Computed values

Crystal & Symmetry & System & Theory & Remark & Result \\
\hline
oxygen interstitial (O_i) in amorphous In-Ga oxide with In:Ga = 3:1 & - & at a site where it rests at charge 0 as a peroxide ion, with O bonded to Ga at 1.96 Å, In at 2.20 Å, and O bonded to Ga at 1.88 Å, In at 2.56 Å, Fermi level at the conduction band minimum, against ½O2 & DD-PBE0 & a learned potential made the glass; not checked against measurements, and a related check on crystals missed; one site in one model & formation energy (charge 0) 0.89 eV; formation energy (charge -2) -1.09 eV \\
Al adatom on the CrB-type ZrAl(001) surface with mixed Al/Zr termination & - & ideal cut & r²SCAN & not checked against measurements; may include the magnetism of the slab's underside; no saddle was resolved above the path's highest minimum; the saddle point is unconfirmed; uses lower magnetic states in which it wasn't relaxed; this ideal face wouldn't be stable in equilibrium & Vineyard attempt frequency (across [100]) 170 THz; magnitude of the saddle's imaginary frequency (across [100]) 0.2 THz \\
formation of RuOF3 and SiH3F from RuOF4 and SiH3 via gas-phase abstraction & - & - & ωB97X-D3(BJ) & - & Hirshfeld charge on the Ru in the first product 0.94 e; Si-F distance (new bond in the second product) 1.61 Å; Si-F Mayer bond order (new bond in the second product) 1.06; Hirshfeld charge on the Si in the second product 0.43 e \\
F⁻ + CH2CFCF2 channel in DEA to gaseous CF3CF=CH2 & - & parent molecule: 2,3,3,3-tetrafluoropropene & r2SCAN-D4//ωB97X-D3(BJ) & not checked against measurements & thermochemical threshold energy at 0 K 1.47 eV \\
oxygen vacancy near the interface of silicon (001) with Al2O3 & - & 1.4 Å into the amorphous Al2O3 from interface 1, the upper (001) face of Si against Al2O3, at a site bonded to 2 Al + 1 Si & HSE & one site in one model; a nearby site is lower; a lower state of another sort isn't counted; this method missed its lab check; includes rebonding & mass-weighted displacement ΔQ between the charge states (+1/0) 8.1 amu^½ Å \\
[VF(OH)(H2O)4]⁺ dissolved in water & - & octahedral, triplet & ωB97M-V/SMD//B3LYP-D4 with no outer waters & - & intrinsic atomic orbital charge on V 1.48 e; intrinsic atomic orbital charge on the F ligand -0.63 e; mean intrinsic atomic orbital charge per water ligand 0.16 e; intrinsic atomic orbital charge on the hydroxide ligand -0.48 e; intrinsic atomic orbital charge on the most positive H 0.441 e; spin population on V 1.98 \\
(Ca, O)-codoped Al0.67Sc0.33N in the layered hexagonal structure (buckling fixed at zero, 8.33% cation and 8.33% anion substitution, respectively) & - & stress-free, one quasi-random Al28Sc16Ca4N44O4 cell & GGA-PBEsol & not checked against measurements & lattice constant a 3.477 Å; lattice constant c 4.354 Å \\
(50-52)[1-210] STGB in hcp Ru & - & - & r²SCAN & - & radius of the largest interstitial hole, to the nearest nucleus 2.12 Å \\
zinc blende GaN doped with 29.2% Sc on the cation sites & - & stress-free, one quasi-random Ga34Sc14N48 cell & r2SCAN+rVV10 & the same calculation in HSE06 missed its lab check & calculated band gap (counting any defect levels) 2.83 eV \\
the Σ59 (7-13)[11-2] symmetric tilt grain boundary in diamond-cubic Si & - & - & r²SCAN & not checked against measurements & grain boundary energy 0.772 J/m²; excess volume per area 0.05 Å \\
reaction MoCp(CO)2(NO)* → MoCp(CO)(NO)* + CO* on Mo(321) & - & - & harmonic transition-state theory on optB88-vdW//rev-vdW-DF2 & the same calculation in rev-vdW-DF2 missed its lab check on barriers; the barrier may be too low, as DFT didn't follow the whole path; it probably has a faster way to split & log10 of the forward rate constant in s⁻¹ (200 °C) 8.0; log10 of the forward rate constant in s⁻¹ (300 °C) 8.9; log10 of the forward rate constant in s⁻¹ (400 °C) 9.6; log10 of the backward rate constant in s⁻¹ (300 °C, per site at unit coverages) 6.4; log10 of the reaction probability per collision from the gas (300 °C) 0.0 \\
Ta(110) with a terrace Cl density of 3.3 per nm² & - & etch step *TaCl + *Cl → TaCl2(g) (the Ta is an adatom, and takes Cl from the terrace), 1.23 nm² cell & RPBE//r2SCAN+rVV10 & not checked against measurements & reaction energy (to the adsorbed products, before desorption) -0.29 eV \\
pristine cobalt (0001) substrate & - & Cl atom (in ClMoO2; bonded to Mo, and to Co of the surface) of reacted MoO2Cl2 (split into ClMoO2 (on Co) and Cl (on Co)), coverage 1.19 per nm² & r2SCAN ΔSCF on r2SCAN+rVV10 geometries & its lab check passed, but had no case like this; other products may be lower & core-level Cl 2p3/2 binding energy (from the Fermi level, calibrated to one measured line) 198.74 eV \\
gas-phase dissociative electron attachment e⁻ + ZnMeCl → ZnCl⁻ + CH3 & - & - & CCSD(T)//ωB97X-D3(BJ) & not checked against measurements & thermochemical threshold energy at 0 K 1.15 eV \\
FeSi-type RuSi & P213 & S on Si's site & HSE & an unsure finite-size correction; spin-orbit coupling matters here, and is left out; a less sure level; this method missed its lab check & transition level above valence band (+2/+1) 0.39 eV; transition level below conduction band (+2/+1) 0.36 eV \\
a bilayer of α-In2Se3 (fourfold side down) in AbBcA BaAcB stacking & - & sites lettered from the bottom, anions in capitals & HSE06 on r2SCAN+rVV10 geometries & not checked against measurements; a layer's own planes slip at some shifts, so it may keep its form only by symmetry & valence band maximum relative to the vacuum above (at 0.30 of the way from Γ to M) -6.956 eV; share of the valence band maximum on layer 1 from the bottom 0.00 %; share of the valence band maximum on layer 2 from the bottom 100 %; conduction band minimum relative to the vacuum above (at Γ) -6.755 eV; share of the conduction band minimum on layer 1 from the bottom 94 %; share of the conduction band minimum on layer 2 from the bottom 6 % \\
IrF* → Ir* + F* on H-precovered Ir(211) (5.5 H/nm²) & - & 1.09 nm² cell & harmonic transition-state theory on optB88-vdW//rev-vdW-DF2 & the same calculation in rev-vdW-DF2 missed its lab check on clean surfaces' barriers & log10 of the forward rate constant in s⁻¹ (200 °C) 1.2; log10 of the forward rate constant in s⁻¹ (300 °C) 3.1; log10 of the forward rate constant in s⁻¹ (400 °C) 4.5; log10 of the backward rate constant in s⁻¹ (300 °C, per site at unit coverages) 11.8 \\
amorphous Ga-Zn oxide (Ga:Zn = 1:1) & - & O atom (neighbours Ga at 1.85 Å (which has 4 O), Ga at 1.85 Å (3 O), Zn at 1.96 Å (4 O); 3.36 Å from the defect) at an O vacancy (charge +1; the missing O was bonded to 3 Ga; nearest metals Ga at 1.8 Å, Ga at 2.0 Å, Ga at 2.1 Å, Zn at 3.3 Å and Zn at 3.6 Å) & HSE06 on r2SCAN geometries & not checked against measurements; a learned potential made the glass; this form is never the stable one in HSE06 & isotropic ¹⁷O hyperfine coupling -68.0 MHz; principal ¹⁷O hyperfine value (smallest in size) -54.7 MHz; principal ¹⁷O hyperfine value (middle in size) -55.2 MHz; principal ¹⁷O hyperfine value (largest in size) -94.2 MHz \\
beta-Si3N4 & P63/m & interstitial O paired with a P atom occupying a Si lattice site, charge -1, Cs symmetry, local vibrational mode: the 2nd highest of 2 found about its light atoms, mostly of atoms other than the defect's P and O, in a phonon gap & PBEsol at r2SCAN's lattice & its lab check passed, but had no case like this & harmonic wavenumber 795 cm-1 \\
electron attachment to an isolated Ge(NCO)4 molecule with dissociation into neutral Ge(NCO)3 and the NCO⁻ anion & - & - & ωB97M-V//ωB97X-D3(BJ) & not checked against measurements & thermochemical threshold energy at 0 K 0.61 eV \\
the gas-phase dissociative electron attachment e⁻ + CHFClBr → CHFCl + Br⁻ & - & - & ωB97M-V//ωB97X-D3(BJ) & not checked against measurements & thermochemical threshold energy at 0 K -0.53 eV \\
gas-phase dissociative ionization e⁻ + SiMe3Br → SiMe3⁺ + Br + 2 e⁻ & - & - & r2SCAN-D4//ωB97X-D3(BJ) & not checked against measurements & thermochemical threshold energy at 0 K 10.54 eV \\
ordered In0.125Al0.875N & Cm & Mo atom occupying an Al lattice site, an ordered alloy, on the 4b site with 4 N neighbours at a mean 1.90 Å & r2SCAN with HSE06 band edges & less sure for a partly filled d or f shell; the host's gap may be too narrow & transition level above valence band (+2/+1) 1.77 eV; transition level below conduction band (+2/+1) 2.76 eV; transition level above valence band (+1/0) 3.53 eV; transition level below conduction band (+1/0) 1.00 eV \\
amorphous In-Zn oxide (In:Zn = 1:3) & - & Zn atom (bonded to 4 O; 2.73 Å from the defect) at an O vacancy holding one H (charge +1; as H on metal; the missing O was bonded to 2 In and 2 Zn; nearest metals In at 2.1 Å, Zn at 2.2 Å, In at 2.5 Å, Zn at 2.7 Å and Zn at 2.7 Å) & r²SCAN & such values missed their lab check; a learned potential made the glass & quadrupole coupling C_Q of ⁶⁷Zn 17.8 MHz; field-gradient asymmetry η 0.86 \\